tetragonal ordered W0.5Mo0.5Ge2(110) surface in P4/mmm, thickness t = 9.3 Å by HSEsol => computed band gap 0.00 eV
hexagonal Y-Zr compound YZr3 in P63/mmc by mBEEF => computed band gap 0.00 eV
Sn5Ge3O8 in Pmm2, sheet, 1 layer by hybrid DFT (HSE06) => computed band gap 1.92 eV
monoclinic GeSe3Sr in C2/m by MS-B86bl => computed band gap 1.45 eV
monoclinic scandium manganese gallium carbide Sc2Mn2Ga2C(100) surface in C2/m, thickness t = 4.3 Å by DFT (PBEsol) => computed band gap 0.00 eV
monoclinic Sc-Au-In compound Sc2Au6In(100) surface in C2/m, thickness t = 8.7 Å by mBEEF => computed band gap 0.00 eV
monoclinic Ag2CdS3SeSi(010) surface in Cm, thickness t = 15.7 Å by HISS+SOC => computed band gap 2.69 eV
triclinic CdCu2Ga2S6Zn in P1 by HSEsol => computed band gap 1.69 eV
monoclinic La4O4SSe3 in Cm by HSE06@PBE => computed band gap 1.41 eV
tetragonal Rh-Co compound RhCo2(100) surface in P4/nmm, thickness t = 3.9 Å by hybrid DFT (HSE06) => computed band gap 0.00 eV
hexagonal magnesium copper arsenide MgCuAs(11-20) surface in P63mc, thickness t = 4.1 Å by mTASK => computed band gap 0.74 eV
monoclinic tin tantalum oxide SnTaO3 in C2 by hybrid DFT (HSE06) (remark: doubtful: the gap is so narrow that the bands may be crossed or inverted) => computed band gap 0.13 eV
Cd4HgSTe4 in R3m, (11-20) surface, 9.0 Å film by HISS => computed band gap 2.21 eV
tetragonal BrC2CsN2Pd in I4/mmm by hybrid DFT (HSE06) => computed band gap 2.52 eV
orthorhombic Fe-Pd-Ni compound Fe6PdNi5 in Cmmm by hybrid DFT (HSE06) => computed band gap 0.00 eV
Ti8CoIr7Rh8 in P2 by hybrid DFT (HSE06) => computed band gap 0.00 eV
CaYIr in F-43m, (110) surface, 16.6 Å film by TASK => computed band gap 0.00 eV
cubic scandium gallium nitride Sc6Ga2N in Fm-3m by HSEsol => computed band gap 0.00 eV
tetragonal Mg-Rh compound Mg2Rh(110) surface in I4/mmm, thickness t = 4.5 Å by rVV10 => computed band gap 0.00 eV
MgPd3P, (010) film, about 8 Å thick (on the ordered crystal's own axes), with Zn for the outermost Mg by hybrid DFT (HSE06) => computed band gap 0.00 eV
orthorhombic As2In5PSb2 in Imm2 by DFT-LDA => computed band gap 0.00 eV
monoclinic Ba-Mg-In compound Ba2Mg6In(100) surface in C2/m, thickness t = 10.6 Å by HISS => computed band gap 0.00 eV
potassium copper oxide KCuO2, (100)-oriented slab, about 9 Å thick, with sodium in place of the outermost potassium by HISS => computed band gap 3.13 eV
orthorhombic LaO3Y(100) surface, thickness t = 6.0 Å by hybrid DFT (HSE06) => computed band gap 4.20 eV
trigonal Co-Pt-Ni compound CoPt2Ni3(11-20) surface in P3m1, thickness t = 6.6 Å by DFT (PBEsol) => computed band gap 0.00 eV
SrAl2Te4, (100) film, about 12 Å thick (on the ordered crystal's own axes), with Se for the outermost Te by hybrid DFT (HSE06) => computed band gap 2.68 eV
triclinic molybdenum tungsten osmium telluride Mo3WOs2Te8 in P1 by mBEEF => computed band gap 0.41 eV
trigonal Ba-Sr-Bi compound Ba2SrBi2 in P-3m1 by r²SCANh => computed band gap 0.80 eV
orthorhombic La-Rh-Sn compound LaRhSn2(100) surface in Cmcm, thickness t = 11.3 Å by HSE12s => computed band gap 0.00 eV
V2MoFe in Fm-3m by HISS+SOC => computed band gap 0.00 eV
Hf-Ag-Zn compound HfAgZn, (11-20)-oriented slab, about 9 Å thick, with magnesium in place of the outermost silver by hybrid DFT (HSE06) => computed band gap 0.00 eV
cubic ordered Mg0.25Cd0.75Se in P-43m by DFT-LDA => computed band gap 0.84 eV